* Rh(CH₂CHCH₂)₃* on H-precovered Rh(111), 12.7 H nm⁻², surface cell area 1.57 nm²: RPBE//rev-vdW-DF2 (remark: the same calculation in rev-vdW-DF2 missed its lab check on clean surfaces; it may split as it lands) weakening of adsorption relative to the clean surface (positive if weaker) 0.22 eV
* NH3 adsorbed on Ru(0001) precovered with 0.6 cymene per nm², 1.59 nm² cell, cymene: p-cymene: r2SCAN+rVV10//rev-vdW-DF2 (remark: the same calculation in rev-vdW-DF2 missed its lab check on clean surfaces; the clean surface's cell may differ in width) weakening of adsorption relative to the clean surface (positive if weaker) 0.17 eV
* HCO on Ir(111) with 1.9 preadsorbed MeCp ligands per nm², surface cell area 1.61 nm²: RPBE//rev-vdW-DF2 (remark: the same calculation in rev-vdW-DF2 missed its lab check on clean surfaces; the clean surface's cell may differ in width) weakening of adsorption relative to the clean surface (positive if weaker) 0.18 eV
* MoO₂Cl₂* on B-precovered Mo(110), 23.2 B nm⁻², surface cell area 1.12 nm²: RPBE//rev-vdW-DF2 (remark: the same calculation in rev-vdW-DF2 missed its lab check on clean surfaces; it may split as it lands) weakening of adsorption relative to the clean surface (positive if weaker) 2.41 eV
* CO₂ on Si-terminated tetragonal MoSi₂(112) with 12.1 preadsorbed O atoms per nm², surface cell area 1.24 nm²: rev-vdW-DF2 (remark: this method missed its lab check on clean surfaces; the surface itself rearranges; the layer has a lower arrangement that the search missed; may include a further rebuilding of the surface; it binds differently on the clean surface) weakening of adsorption relative to the clean surface (positive if weaker) 0.54 eV
* Ni(CO)₄_ad on the NiAl(110) facet terminated by both Al and Ni and already bearing CH₃ at a surface density of 3.2 nm⁻², surface cell area 0.94 nm²: optB88-vdW//rev-vdW-DF2 (remark: the same calculation in rev-vdW-DF2 missed its lab check on clean surfaces; it may split as it lands; it binds differently on the clean surface) weakening of adsorption relative to the clean surface (positive if weaker) -1.22 eV
* SiH₃SiH₂SiH₂ adsorbed on Si-terminated CoSi₂(111) with 16.1 × 10¹⁴ atoms/cm² of predeposited Si, surface cell area 1.12 nm²: RPBE//rev-vdW-DF2 (remark: the same calculation in rev-vdW-DF2 missed its lab check on clean surfaces; a pose with a barely broken bond is lower; an adsorbed state may be short-lived) weakening of adsorption relative to the clean surface (positive if weaker) 0.07 eV